r2SCAN+rVV10 gives TaCl5 adsorbed on dehydrated a-SiO2 with strained, exposed Si sites and a free OH density of 1.4 nm⁻² (coverage 0.69 per nm², reacted: its Ta on 1 O, 1 of its Cl on 1 Si, inserted into a surface bond, and in the surface 1 Si-O bond opened) (remark: this method missed its lab check; one small patch, and a learned potential made the glass; the surface is metastable, as it has a lower form; other products may be lower) a reaction energy for chemisorption from the gas, with reaction at the surface (negative = exothermic) of -2.09 eV.